Computed values

| formula | case | functional | remark | result |
|---|---|---|---|---|
| Cl interstitial in an amorphous Ga-Zn mixed oxide (Ga:Zn = 5:1 by moles of metal) | at a site where it rests at charge -1 as a chloride ion, with Cl bonded to Zn at 2.26 Å, Ga at 2.49 Å, Zn at 2.76 Å, Fermi level at the conduction band minimum, against ½Cl2 | HISS | a learned potential made the glass; not checked against measurements; one site in one model | charged-state formation energy (q = -1) -1.73 eV |
| CH3CH2CH adsorbed on Al-terminated γ-TiAl(110) | - | optB88-vdW//rev-vdW-DF2 | the same calculation in rev-vdW-DF2 missed its lab check | E<sub>form</sub> using CH<sub>4</sub> gas and H<sub>2</sub> gas as references 1.84 eV |
| As on Ga's site near the interface of Al2O3 on As-terminated In0.5Ga0.5As(001) | 8.4 Å into the In0.5Ga0.5As from interface 2, the lower As-terminated (001) face of In0.5Ga0.5As against Al2O3, at a site bonded to 4 As, Fermi level at the VBM of In0.5Ga0.5As, against grey As and α-Ga | HISS | one site in one model; a hybrid's energy for a metal is a doubtful reference; not checked against measurements | ΔH<sub>f</sub> (q = +2) 1.51 eV; ΔH<sub>f</sub> (q = +1) 1.85 eV; ΔH<sub>f</sub> (q = 0) 2.50 eV |
| atomic Si adsorbed on Rh(211) precovered with 20.6 Si per nm² | 1.07 nm² cell | RPBE//rev-vdW-DF2 | the same calculation in rev-vdW-DF2 missed its lab check on clean surfaces; the surface itself rearranges; the layer rearranges into a lower form than its reference; an adsorbed state may be short-lived; the layer has a lower arrangement that the search missed | E<sub>form</sub> using SiH<sub>4</sub> gas and H<sub>2</sub> gas as references 0.27 eV; change in E<sub>ads</sub> with respect to the pristine surface (positive = less strongly bound) 2.33 eV |
| COOH adsorbed on Ir(111) precovered with 11.6 F per nm² | 1.03 nm² cell | r2SCAN+rVV10//rev-vdW-DF2 | the same calculation in rev-vdW-DF2 missed its lab check on clean surfaces | ΔE<sub>form</sub> with H<sub>2</sub>O, CH<sub>4</sub> and H<sub>2</sub> gases as the energy reference 0.41 eV; change in E<sub>ads</sub> with respect to the pristine surface (positive = less strongly bound) -0.63 eV |
| MoO(NH<sub>3</sub>)Cl<sub>2</sub> on Mo/N-terminated β-Mo<sub>2</sub>N(001) | - | r2SCAN+rVV10//rev-vdW-DF2 | the same calculation in rev-vdW-DF2 missed its lab check; some starts fell apart, so it may be short-lived | formation energy w.r.t. Mo(s) + HCl(g) + NH<sub>3</sub>(g) + H<sub>2</sub>O(g) + H<sub>2</sub>(g) -5.62 eV |
| N on O's site in amorphous In-Ga-Zn oxide (In:Ga:Zn = 3:2:1) | at an O site originally bonded to Ga at 1.88 Å, Zn at 1.98 Å, In at 2.36 Å, In at 2.58 Å, Fermi level at the conduction band minimum, against ½N2 and ½O2 | DD-PBE0 | a learned potential made the glass; not checked against measurements, and a related check on crystals missed; one site in one model | charged-state formation energy (q = +1) 5.65 eV; charged-state formation energy (q = -1) 2.97 eV |
| atomic Al adsorbed on Mo(110) | - | RPBE//rev-vdW-DF2 | the same calculation in rev-vdW-DF2 missed its lab check | ΔE<sub>f</sub> (reference: Al(s)) -0.36 eV |
| Al/Sc-terminated Al<sub>3</sub>Sc(111) with adsorbed OSiO | - | r2SCAN+rVV10//rev-vdW-DF2 | the same calculation in rev-vdW-DF2 missed its lab check | ΔE<sub>form</sub> with H<sub>2</sub>O, SiH<sub>4</sub> and H<sub>2</sub> gases as the energy reference -3.25 eV |
| oxygen vacancy (V_O) close to the interface between amorphous HfO<sub>2</sub> and amorphous In<sub>2</sub>O<sub>3</sub> | interface 1, depth 1.3 Å into a-In<sub>2</sub>O<sub>3</sub>, CN(Hf) = 1, CN(In) = 3, Fermi energy at the a-In<sub>2</sub>O<sub>3</sub> VBM, molecular O<sub>2</sub> as reference | HISS | one site in one model; not converged with the cell's size; not checked against measurements | ΔH<sub>f</sub> (q = 0) 4.11 eV |
| SiHOCH(CH<sub>2</sub>N(CH<sub>3</sub>)<sub>2</sub>)(CH<sub>3</sub>)(ads) on Ni<sub>2</sub>Si(100) with Ni surface termination (δ phase, axis convention b < a < c) | - | optB88-vdW//rev-vdW-DF2 | the same calculation in rev-vdW-DF2 missed its lab check | formation energy relative to CH<sub>4</sub>(g), NH<sub>3</sub>(g), H<sub>2</sub>O(g), SiH<sub>4</sub>(g) and H<sub>2</sub>(g) 1.44 eV |
| interstitial Cl in amorphous In-Ga-Zn-O with an In:Ga:Zn atomic ratio of 2:3:1 | site where it sits as a chloride ion in charge state -1, Cl bonded to two In atoms at 2.56 and 2.74 Å, E<sub>F</sub> at the CBM, relative to ½Cl<sub>2</sub> | DD-PBE0 | a learned potential made the glass; not checked against measurements; one site in one model; includes a lasting rearrangement of the glass | charged-state formation energy (q = -1) -0.99 eV |